Formula & Space group & System & Functional & Remark & Result & measured \\
\hline
hexagonal chromium nitride CrN & P$\bar{6}$m2, No. 187 & (11$\bar{2}$2) slab & r2SCAN & - & electron work function 3.73 eV & - \\
hexagonal tungsten molybdenum selenide WMoSe$_4$ & P$\bar{6}$m2, No. 187 & - & rev-vdW-DF2 & - & density 8.01 g/cm³; energy above the convex hull of competing phases 3 meV/atom & - \\
trigonal CaTa$_2$NbON$_5$ & P3$_1$, No. 144 & - & HSE06 & - & volume 12.1 Å³ per atom & - \\
monoclinic LiGe$_3$As$_3$ & C2/m, No. 12 & - & HSE06 & - & calculated energy band gap 1.65 eV & - \\
BaCo(SO4)2 & P-3 & - & r²SCAN+U & - & maximum atomic magnetic moment μ$_{max}$ 2.66 μB; saturation magnetisation μ_0M_s 0.00 T; energy advantage of parallel spin alignment over the best alternative arrangement -1 meV per magnetic atom & - \\
tetragonal potassium zinc vanadium oxide K$_2$ZnV$_2$O$_7$ & P$\bar{4}$2$_1$m, No. 113 & (001) slab & r²SCAN+rVV10 & - & surface formation energy 0.47 J/m^2 & - \\
trigonal silver tin chloride Ag$_2$SnCl$_6$ & P$\bar{3}$1m, No. 162 & - & r²SCAN+rVV10 & - & net magnetization 0.00 μ_B/atom & - \\
hexagonal GeSe & - & carriers: holes & HSE06 with spin-orbit coupling where it matters, at 300 K & - & valence-band DOS effective mass m$_d$* from HSE06 0.78 m₀ & - \\
orthorhombic Sc$_3$BO$_6$ & Cmc2$_1$, No. 36 & - & the Bethe-Salpeter equation (on r²SCAN's bands) & - & BSE-calculated electron–hole binding energy of the lowest-lying spin-singlet exciton 0.742 eV; ΔE$_{ST}$ 51.9 meV; f$_{osc}$ (first bright exciton, optimal polarization) 1.1 per nm³; total oscillator strength of the lowest bright exciton 0.37 per nm³; splitting between the lowest singlet and the first non-dark singlet 0.000 meV; energy offset ΔE of the lowest optically bright exciton from the lowest singlet state 0.000 meV & - \\
cubic nickel oxide NiO & Fm$\bar{3}$m, No. 225 & temperature: 300 & Boltzmann equation in r²SCAN+U & without scattering by spins & average lattice thermal conductivity at 300 K (r2SCAN+U) 41.9 W/(m·K); smallest principal value of the lattice thermal conductivity tensor at 300 K from the Boltzmann transport equation with r²SCAN+U 41.90 W/(m·K); ratio of maximum to minimum directional lattice thermal conductivity at 300 K from the Boltzmann transport equation with r2SCAN+U 1.00 & thermal conductivity 45 W/(m K) (298 K) \\
Zr7N6H2 & R-3m & - & r2SCAN & - & volume 11.5 Å³ per atom & - \\
orthorhombic scandium oxide Sc$_3$O$_4$ & Cmmm, No. 65 & - & r2SCAN & - & net magnetization 0.00 μ_B/atom & - \\
tetragonal magnesium copper arsenide MgCu$_4$As$_2$ & P4$_2$/mnm, No. 136 & - & r2SCAN & - & density 6.89 g/cm³; energy above the convex hull of competing phases 51 meV/atom; cohesion energy 3.43 eV per atom; DOS(E$_F$) 0.16 per eV per atom & - \\
cubic cesium lead fluoride CsPb$_2$F$_6$ & Fm$\bar{3}$m, No. 225 & - & r²SCAN+rVV10 & - & charge-current spin polarization P$_j$ (majority spin positive) 0.00 %; root-mean-square band velocity at E$_F$ 6.25 10⁵ m/s; lowest intraband plasma frequency over all polarization directions 2.77 eV; ρλ 40.4 10⁻¹⁶ Ω m²; product of bulk resistivity and mean free path along the most favourable axis 40.4 10⁻¹⁶ Ω m²; (ρλ)_max (worst axis) 40.4 10⁻¹⁶ Ω m² & - \\
LuAu3O6 & C2/m & - & r2SCAN & - & net magnetization 0.00 μ_B/atom & - \\
hexagonal Sr$_2$C$_{12}$HF & P$\bar{6}$m2, No. 187 & - & r2SCAN & - & net magnetization 0.00 μ_B/atom & - \\